- Mg<sub>2</sub>SeS (P-4m2, no. 115), Na interstitial: the study of a defect (r2SCAN, against HSE06's band edges) energy of formation of the defect with the Fermi energy at the gap centre, in the growth limit that favours it 0.03 eV, interstitial formation energy at mid-gap (elemental reference) -0.48 eV
- cubic SrTiO<sub>3</sub> (Pm-3m, no. 221), Na interstitial: the study of a defect (r2SCAN, against HSE06's band edges) energy of formation of the defect with the Fermi energy at the gap centre, in the growth limit that favours it 1.64 eV, interstitial formation energy at mid-gap (elemental reference) 1.64 eV